[transition-state theory on optB88-vdW//r2SCAN+rVV10 (no better than guessing on published processes)] Mo(110) (bare) versus SiOCH, represented by methylated amorphous SiO₂ with 2.8 Si–CH₃ and 1.4 OH per nm², initial uptake of bis(ethylcyclopentadienyl)ruthenium after the inhibitor bis(dimethylamino)dimethylsilane (100 Pa; a layer with a one-molecule gap in each cell wherever it stays, which leaves SiOCH with none), precursor at 10 Pa (remark: r2SCAN+rVV10 missed its lab check on sticking probabilities; first steps on ideal surfaces, not a film's selectivity; one patch of a glass that a learned potential made; the limits are for a further step that takes 1 s or no time; the slab may have a lower form; this approach missed its lab check on selectivity; uptake on Mo(110) may be too high; uptake on SiOCH may be too high): lower limit of log_10[R_uptake(Mo(110))/R_uptake(SiOCH)] at 150 °C = 14.4, upper bound of log_10(r_Mo(110)/r_SiOCH), r = uptake rate, at 150 °C = 18.1